Simulation summary

MACE-MPA-0 (machine-learned potential) run on HfSeTe, sheet, under an in-plane biaxial strain of +1.5% finished: frequency of the lowest Γ-point optical mode (negative values denote imaginary frequencies) = 98.18 cm⁻¹
SevenNet-l3i5 (machine-learned potential) run on ReSeTe, sheet, on the lattice of WSeTe (remark: doubtful: it relaxed to a cell whose proportions differ from the given one's by over 8%) finished: frequency of the lowest Γ-point optical mode (negative values denote imaginary frequencies) = 69.07 cm⁻¹
SevenNet-0+D3(BJ) (machine-learned potential) run on BaPbF4 (space group #129) finished: frequency of the lowest Γ-point optical mode (negative values denote imaginary frequencies) = -37.51 cm⁻¹
GFN1-xTB (tight binding) run on B6N5Sb (space group #8) (remark: doubtful: it relaxed to a cell whose proportions differ from the given one's by over 8%) finished: frequency of the lowest Γ-point optical mode (negative values denote imaginary frequencies) = 13.94 cm⁻¹